germanium (space group Fd-3m), ordered alloy formed by replacing 1 out of every 16 Ge atoms with Al, cell formula Ge15Al, SG F-43m, charge 0, tensile axis [111], other σij = 0 by RPBE (remark: not checked against measurements; earlier instabilities weren't tested) → theoretical tensile strength, taken at the first true-stress peak 11.3 GPa, critical engineering strain εc at peak tensile stress 17.5 %, Δσ_ideal/σ_ideal(pure host) 3.3 %
Ge3N4 (space group P63/m), β-Si3N4-type structure, in tension along [10-10], other stresses relaxed by HSE06 on r2SCAN geometries (remark: the same calculation in r2SCAN missed its lab check) → theoretical tensile strength (estimated at the strain of the r2SCAN stress peak) 47.4 GPa
gallium arsenide (space group F-43m), ordered alloy formed by replacing 1 out of every 8 Ga atoms with Sn, cell formula Ga7SnAs8, SG F-43m, charge 0, tensile axis [111], other σij = 0 by RPBE (remark: not checked against measurements; earlier instabilities weren't tested) → theoretical tensile strength, taken at the first true-stress peak 8.13 GPa, critical engineering strain εc at peak tensile stress 15 %, Δσ_ideal/σ_ideal(pure host) -15.1 %
titanium nitride (space group Fm-3m), ordered alloy formed by replacing 1 out of every 8 N atoms with P, neutral Ti8N7P cell of symmetry Fm-3m, in tension along [100], other stresses relaxed by r²SCAN (remark: not checked against measurements; earlier instabilities weren't tested; the pure host has one before its peak) → theoretical tensile strength, taken at the first true-stress peak 30.2 GPa, critical engineering strain εc at peak tensile stress 15 %, Δσ_ideal/σ_ideal(pure host) -5.1 %
gallium antimonide (space group F-43m), stretched along [100] with all other stress components relaxed to a constant 2 GPa hydrostatic tension, stress and strain in excess of their hydrostatic values by RPBE (remark: not checked against measurements) → theoretical tensile strength, taken at the first true-stress peak 8.38 GPa, critical engineering strain εc at peak tensile stress 30 %
aluminum arsenide (space group F-43m), under uniaxial tension along [211], all other stress components relaxed by HSE06 on r2SCAN geometries (remark: the same calculation in r2SCAN missed its lab check) → theoretical tensile strength (estimated at the strain of the r2SCAN stress peak) 15.7 GPa
potassium tantalate (space group Pm-3m), cubic perovskite, [111] uniaxial-stress tensile loading, transverse and shear stresses relaxed by HSE06 on r2SCAN geometries (remark: the same calculation in r2SCAN missed its lab check; in r2SCAN an instability sets in before the peak) → theoretical tensile strength (estimated at the strain of the r2SCAN stress peak) 84.2 GPa
platinum dialuminide (space group Fm-3m), fluorite phase, relaxed tensile test along [111], constant confining pressure of 4 GPa, σ and ε referenced to the hydrostatically compressed crystal by r²SCAN (remark: not checked against measurements; in r2SCAN an instability sets in before the peak) → theoretical tensile strength, taken at the first true-stress peak 22.1 GPa, critical engineering strain εc at peak tensile stress 33.8 %